Compound	Case	Functional	Remark	Result
t-HfO2 (space group P42/nmc) co-doped with 12.5% La and 6.25% Si on cation sites plus 3.12% compensating V_O per O site	σ = 0, single SQS configuration, Hf26La4Si2O62	r²SCAN+rVV10	the tetragonal cell is distorted, and is tetragonal only on average	ECN of La 7.6; average length of bonds to La 2.431 Å; ECN of Hf 6.6; average length of bonds to Hf 2.139 Å; ECN of Si 4.1; average length of bonds to Si 1.657 Å
non-polar orthorhombic (Pbcn) Hf0.5Zr0.5O2 with La on 6.25% of the cation sites and H on 3.12% of the anion sites	stress-free, one quasi-random Hf15Zr15La2O62H2 cell	r²SCAN+rVV10	-	ECN of La 6.7; average length of bonds to La 2.380 Å; ECN of Hf 5.8; average length of bonds to Hf 2.084 Å; ECN of Zr 5.7; average length of bonds to Zr 2.090 Å
La/P co-substituted HfO2 (monoclinic, P21/c) with cation fractions of 3.12% and 3.12%, respectively	σ = 0, single SQS configuration, Hf30LaPO64	r²SCAN+rVV10	-	ECN of La 6.7; average length of bonds to La 2.352 Å; ECN of Hf 6.5; average length of bonds to Hf 2.119 Å; ECN of P 4.0; average length of bonds to P 1.555 Å